Simulation summary

r2SCAN+rVV10 run on ZrOTe [P4/nmm], at 300 K finished: lattice thermal conductivity (κ_l) along [100] = 14 W/mK, b-axis lattice thermal conductivity = 14 W/mK, c-axis phonon thermal conductivity k_ph = 2.1 W/mK
r2SCAN with spin–orbit coupling run on Cu2InAlS4 [I-4], electrons in the conduction band finished: maximum PF/τ at 300 K = 1.8 ×10¹⁰ W/(m K² s), maximum PF/τ at 600 K = 4.8 ×10¹⁰ W/(m K² s), maximum PF/τ at 900 K = 8.5 ×10¹⁰ W/(m K² s)
HSE06 with spin–orbit coupling run on bodieite (Bi2(SO4)(TeO3)2), electrons in the conduction band finished: S at carrier concentration 1e+18 cm⁻³ and T = 900 K = -768 uV/K, S at carrier concentration 1e+19 cm⁻³ and T = 900 K = -570 uV/K, S at carrier concentration 1e+20 cm⁻³ and T = 900 K = -371 uV/K, S at carrier concentration 1e+21 cm⁻³ and T = 900 K = -172 uV/K
r²SCAN run on Sc3As2S [Immm] finished: rms vibrational amplitude of Sc in the a direction at 298 K = 0.081 angstrom, root mean square displacement (RMSD) of Sc along the crystallographic b axis at 298 K = 0.081 angstrom, rms displacement of Sc along c at 298 K = 0.080 angstrom, rms vibrational amplitude of As in the a direction at 298 K = 0.071 angstrom, root mean square displacement (RMSD) of As along the crystallographic b axis at 298 K = 0.070 angstrom, rms displacement of As along c at 298 K = 0.071 angstrom
r²SCAN run on Ba2TiOF6 [Cc] finished: high-frequency edge of the phonon DOS = 916 cm^-1, maximum longitudinal phonon frequency at the Gamma point = 912 cm^-1, mean vibrational frequency = 252 cm^-1, Θ_D from the first moment of the phonon DOS = 484 K, largest phonon band gap = 55 cm^-1, E_ZPE = 46.9 meV/atom
r²SCAN run on ZnO (remark: signs depend on the cell's orientation) finished: lattice-mediated part of the Pockels coefficient r33 = -0.71 pm/V, lattice-mediated part of the Pockels coefficient r13 = -0.23 pm/V, lattice-mediated part of the Pockels coefficient r51 = 0.12 pm/V
r2SCAN+rVV10 run on RbMg4Sb3 [P4/mmm] (remark: without LO-TO splitting) finished: highest-frequency Γ mode without LO–TO splitting = 280 cm^-1
r2SCAN+U run on MnAl2O4 spinel, at 300 K finished: cubic-to-harmonic force ratio in percent at classical thermal displacements = 12, four-phonon share of heat-carrying phonon scattering in per cent = 3, Wigner coherence term as a percentage of total κ_L = 4